Task: estimate the DFT (PBEsol) result for the band of the rock of PH2 bonded to Si (one mode per cell) at the reacting site after the step PH3(g) → PH2* + H* (at the two atoms of one dimer (bare Si and bare C)) on clean Si(001)-2×1 (2.4 nm² cell) (remark: not checked against measurements; the product may have lower forms; rough, from few k-points).
Answer: IR band intensity per simulation cell (sum over both field directions parallel to the surface) 80 km/mol